Crystal	Symmetry	Case	Method	Remark	Result
orthorhombic RbAgH2Br4	I222, #23	(010)-oriented surface, t_film = 12.1 Å	DFT-PBEsol	-	calculated smallest direct gap 3.137 eV
YPd4P2	C2/m	Ni substituting for Pd (site 2 of 2), 1 in 16	r²SCAN+rVV10	-	density of states within about 0.4 eV of the Fermi level 0.378 states/eV per atom
ZrCu2In	Fm-3m	(110) surface, 4.5 Å film	SG4	doubtful: it includes the strain energy of another functional's geometry	surface energy 1.6 J/m²
gillardite (H6Cu3NiO6Cl2)	-	neutral oxygen vacancy (V_O), 36-atom simulation cell	r²SCAN50	doubtful	calculated widest gap near the Fermi level 3.996 eV
monoclinic FeCo3Pt	P2_1/m, #11	(010)-oriented surface, t_film = 3.6 Å	PBEsol+SOC	-	work function 4.8 eV
SrNiSi2	-	(11-20) film, about 10 Å thick (on the ordered crystal's own axes), with Ir for the outermost Ni	hybrid DFT (HSE06)	-	calculated band gap 0.0 eV
A15 Nb3Ir	-	substitutional aluminum impurity at the niobium site (Al_Nb), 1 in every 24 substituted	DFT (r2SCAN)	-	density of states within about 0.4 eV of the Fermi level 0.646 states/eV per atom
rhombohedral SrPtO3	R-3, #148	-	DFT (r2SCAN)	-	lattice constant a 5.542 Å; lattice constant c 15.88 Å; density 7.803 g/cm³; mean distance to the nearest neighbour 2.098 Å; shortest distance between two atoms 2.036 Å